Simulation summary

Formula  Symmetry  Theory  Volume [Å³/atom]
MgScCu2  Fm-3m, cubic  GGA-PBEsol  15.7